H8N2ClF (F-43m) by DFT-PBEsol => energy of formation -0.79 eV per atom
Pt4S3Se5, Bi at the Pt position (site 4 of 4) in a sheet, 12.5% Bi-doped by DFT-PBEsol (remark: doubtful) => net spin moment of the cell 0.333 μB, largest spin moment on one atom 0.038 μB
HfZrSeTe3 (Cm), Sb at the Te position (site 2 of 3), 1 out of 18 by r2SCAN+D3(BJ)-ATM (remark: doubtful: it includes the strain energy of another functional's geometry) => substitution energy 1.53 eV
Sr2Ag4SbAs3 (C222), Ge at the As position (8-fold site), 1 out of 9 by DFT-r2SCAN => density of states within about 0.4 eV of the Fermi level 0.256 states/eV per atom
LiGdO2 (Pnma) by HLE17 => net moment 1.75 μB per atom
Mg5ZnO6 (Pmmm), N substituting for O (site 3 of 4), 1 in 24 by DFT-PBEsol => net spin moment of the cell 0.999 μB, largest spin moment on one atom 0.304 μB
ZrVN2 (P4/mmm) by DFT-r2SCAN => net moment 0.54 μB per atom
BeCd2O3(110) surface (Cmc21), 10.0 Å thick film by HSE12 => ionization potential 6.41 eV
In2Ga5As6Sb (Imm2), neutral As vacancy (site 2 of 6), 28-atom host supercell by DFT-r2SCAN (remark: doubtful) => net spin moment of the cell 0.000 μB, largest spin moment on one atom 0.000 μB
NbPtGe (Pnma), (001) surface, 11.2 Å film by r2SCAN+SOC (remark: doubtful: it includes the strain energy of another functional's geometry) => surface energy 1.86 J/m²
CaIrGa4(001) surface (Pmma), 20.7 Å thick film by optB88-vdW (remark: doubtful: it includes the strain energy of another functional's geometry) => surface energy 1.04 J/m²
Y6NiSb2 (P-62m) by PBEsol+DMFT => largest lasting moment of a d shell in the paramagnet 0.056 μB, largest instantaneous moment of a d shell 1.040 μB